Calculated properties

compound, case, theory, remark, isotropic hyperfine coupling constant a_iso for ¹¹⁵In [MHz], anisotropic ¹¹⁵In hyperfine interaction constant b (A∥ = a + 2b) [MHz]
cubic indium(III) oxide, "indium vacancy defect complexed with nitrogen on the oxygen site, charge +1, spin 1/2, on the In site with 6 O at a mean 2.19 Å, about C1 symmetry, nucleus: In with 6 O at 2.12 to 2.30 Å, 3.04 Å from the atom with the most spin", DD-PBE0 on HSE06 geometries, this charge is never the stable one; the isotropic part lacks core polarization, 126, 5.68